DFT results

| compound | symmetry | system | method | distance from N to its farthest first-shell neighbor [Å] | volume change [%] |
|---|---|---|---|---|---|
| HfMoN₃W | Imm2 | 7.5 GPa | r²SCAN | 2.113 | -2.561 |